copper gallium sulfide (P4/mmm), in the CuGaSe2 lattice; DFT (PBEsol); avg. NN distance rNN: 2.592 Å; mean S-site bond distance (CN = 6): 2.615 Å
BaGaGeH (P3m1); DFT (PBEsol) (remark: doubtful); avg. NN distance rNN: 2.138 Å; mean distance between the Ga site and its first-shell neighbors: 1.731 Å
NaCuSe (P4/nmm), +2.4% uniaxial deformation along [110], cell otherwise fixed; DFT (PBEsol); avg. NN distance rNN: 2.665 Å; shortest Se–X distance (X in the first shell): 2.519 Å; longest Se bond length in the first coordination shell: 2.519 Å
ordered W0.5Mo0.5SeTe (P-6m2), -2.25% equibiaxial strain in (0001), other strain components zero; PBE+D3(BJ); avg. NN distance rNN: 2.616 Å; shortest W–X distance (X in the first shell): 2.698 Å; longest W bond length in the first coordination shell: 2.698 Å